First-principles data

At the DFT (r2SCAN) level, an O vacancy complexed with Si-site P in quartz (silicon dioxide) in No. 154 (charge -1, atom: O with 1 Si at 1.63 Å and 1 P at 1.67 Å, 1.5 Å from the defect) shows an O Bader charge q (ground state) of -1.55 e and a Δq_Bader(O) relative to the pristine bulk of 0.07 e. At the r2SCAN on r2SCAN+rVV10 geometries level, an O atom (in C5HF6O2; bonded to C, and to Al of the surface; one of 2 alike) of reacted hexafluoroacetylacetone (enol) (split into C5HF6O2 (on Al) and H (on O)) on pristine α-Al2O3(0001) (coverage 0.73 × 10¹⁴ cm⁻²) (remark: other products may be lower; less sure, as electrons probably drifted into a level that the hole pulls down) shows a q_Bader(O) with the core hole (hole charge included) of -0.77 e and a Bader electrons gained by the adsorbate upon core-hole creation (overestimates the charge transfer) of 0.13. According to DFT (r2SCAN), O-site Te in baddeleyite-type hafnium dioxide (O site (3 × Hf, 2.04–2.14 Å), q = 0) has a q_Bader(O) for one atom 4.2 Å from the defect center of -1.34 e, a q_Bader(O) for one atom 4.4 Å from the defect center of -1.32 e and a q_Bader(O) for one atom 4.5 Å from the defect center of -1.33 e.